We ran r2SCAN+rVV10 on one HCl molecule in B- and P-doped silica glass with B:P:Si = 3:2:14 (simulated as Si28B6P4O75) (at one cell's lowest site, centred 3.07 Å from the nearest atom of the undisturbed glass, closest contact H to O 1.88 Å) (remark: not checked against measurements; the glass is a bond-switching model; for the intact gas, which may also react with the glass) and found that its solution energy (from the free gas, negative if bound) is -0.46 eV and its zero-point correction to the solution energy is 0.06 eV.